Hf$_{2}$NiSi$_{4}$Ti (Pmm2) was studied in MS2, where its near-Fermi-level density of states (DOS, window half-width ≈ 0.2 eV) equals 0.436 states/eV per atom.

CoGe$_{2}$V$_{5}$ (P-4m2) (with the lattice vectors of V$_{5}$CoSi$_{2}$) was studied in LDA, where its near-Fermi-level density of states (DOS, window half-width ≈ 0.2 eV) equals 0.765 states/eV per atom.

Within HSE06, MoNi$_{5}$ (P-62m) is found to have a near-Fermi-level density of states (DOS, window half-width ≈ 0.2 eV) of 0.513 states/eV per atom.

Within PBEsol+SOC, Heusler FeCo2Ge (Fm-3m) (-3% biaxial strain in the (110) plane) (remark: doubtful: the average over energy may be far from the value at the Fermi level itself, and can even change the other way) is found to have a near-Fermi-level density of states (DOS, window half-width ≈ 0.2 eV) of 1.091 states/eV per atom.